{"compound": "polar-face SiO2/4H-SiC interface model 4", "system": "C atom (bonded to 3 C at 1.51 to 1.53 Å; 0.5 Å from the defect's centre; 3.4 Å into the 4H-SiC from the interface at the C face (000-1) of 4H-SiC) at a Si vacancy (charge +2; 3.9 Å into the 4H-SiC from the interface at the C face (000-1) of 4H-SiC) in a stack", "method": "HSE06", "remark": "one small model of the interface; atoms move off their sites", "q_C (IAO, ground state) [e]": 0.19}